First-principles data

With binary-encounter-Bethe (BEB) theory on G0W0 levels//ωB97X-D3(BJ), we obtain for gaseous SeMe(OSiMe3) (name: methyl(trimethylsiloxo)selenium) (remark: not checked against measurements) a total electron-impact ionization cross section Q_ion(70 eV) of 22.2 Å², a total electron-impact ionization cross section Q_ion(100 eV) of 21.3 Å², a total electron-impact ionization cross section Q_ion(200 eV) of 16.6 Å², a total electron-impact ionization cross section Q_ion(500 eV) of 9.56 Å² and a total electron-impact ionization cross section Q_ion(1000 eV) of 5.75 Å².
With binary-encounter-Bethe (BEB) theory on G0W0 levels//ωB97X-D3(BJ), we obtain for gaseous MoCl2(OH) (name: dichloro(hydroxo)molybdenum) (remark: not checked against measurements) a total electron-impact ionization cross section Q_ion(70 eV) of 14.1 Å², a total electron-impact ionization cross section Q_ion(100 eV) of 13.7 Å², a total electron-impact ionization cross section Q_ion(200 eV) of 10.9 Å², a total electron-impact ionization cross section Q_ion(500 eV) of 6.39 Å² and a total electron-impact ionization cross section Q_ion(1000 eV) of 3.87 Å².
With binary-encounter-Bethe (BEB) theory on G0W0 levels//ωB97X-D3(BJ), we obtain for gaseous SiCl3(iPr-amd) (name: trichloro(N,N'-diisopropylacetamidinato)silane) (remark: not checked against measurements) a total electron-impact ionization cross section Q_ion(70 eV) of 39.7 Å², a total electron-impact ionization cross section Q_ion(100 eV) of 38.4 Å², a total electron-impact ionization cross section Q_ion(200 eV) of 30.0 Å², a total electron-impact ionization cross section Q_ion(500 eV) of 17.4 Å² and a total electron-impact ionization cross section Q_ion(1000 eV) of 10.5 Å².
With binary-encounter-Bethe (BEB) theory on G0W0 levels//ωB97X-D3(BJ), we obtain for gaseous SnMe(NMe2) (name: (dimethylamido)(methyl)tin) (remark: not checked against measurements) a total electron-impact ionization cross section Q_ion(70 eV) of 16.8 Å², a total electron-impact ionization cross section Q_ion(100 eV) of 15.9 Å², a total electron-impact ionization cross section Q_ion(200 eV) of 12.2 Å², a total electron-impact ionization cross section Q_ion(500 eV) of 6.94 Å² and a total electron-impact ionization cross section Q_ion(1000 eV) of 4.16 Å².
Calculations on gaseous dmamp (name: 1-dimethylamino-2-methyl-2-propoxyl radical) with binary-encounter-Bethe (BEB) theory on G0W0 levels//ωB97X-D3(BJ) (remark: not checked against measurements) yield a total electron-impact ionization cross section Q_ion(70 eV) of 21.4 Å², a total electron-impact ionization cross section Q_ion(100 eV) of 21.0 Å², a total electron-impact ionization cross section Q_ion(200 eV) of 16.8 Å², a total electron-impact ionization cross section Q_ion(500 eV) of 9.93 Å² and a total electron-impact ionization cross section Q_ion(1000 eV) of 6.03 Å².